Computed values

With PBE0-D3(BJ), we obtain for the gas-phase reaction Ge(SiH3)Cl3 → Ge(SiH3)Cl2 + Cl a Ge-Cl distance to the leaving ligand in the reactant of 2.142 Å, a total Wiberg-Mayer bond order to the leaving ligand of 0.88, a relaxed force constant of the bond that breaks of 243 N/m, a Bader charge on the leaving ligand in the reactant of -0.54 e and an electronic dissociation energy to unrelaxed fragments of 383 kJ/mol. Calculations on the gas-phase reaction GeCl3(NEt2) → GeCl2(NEt2) + Cl with PBE0-D3(BJ) yield a Ge-Cl distance to the leaving ligand in the reactant of 2.147 Å, a total Wiberg-Mayer bond order to the leaving ligand of 0.83, a relaxed force constant of the bond that breaks of 234 N/m, a Bader charge on the leaving ligand in the reactant of -0.55 e and an electronic dissociation energy to unrelaxed fragments of 378 kJ/mol. Calculations on the gas-phase reaction GeCl3(OEt) → GeCl2(OEt) + Cl with PBE0-D3(BJ) yield a Ge-Cl distance to the leaving ligand in the reactant of 2.125 Å, a total Wiberg-Mayer bond order to the leaving ligand of 0.87, a relaxed force constant of the bond that breaks of 261 N/m, a Bader charge on the leaving ligand in the reactant of -0.52 e and an electronic dissociation energy to unrelaxed fragments of 385 kJ/mol. Calculations on the gas-phase reaction GeMe2Cl2 → GeMe2Cl + Cl with PBE0-D3(BJ) yield a Ge-Cl distance to the leaving ligand in the reactant of 2.157 Å, a total Wiberg-Mayer bond order to the leaving ligand of 0.86, a relaxed force constant of the bond that breaks of 234 N/m, a Bader charge on the leaving ligand in the reactant of -0.58 e and an electronic dissociation energy to unrelaxed fragments of 424 kJ/mol.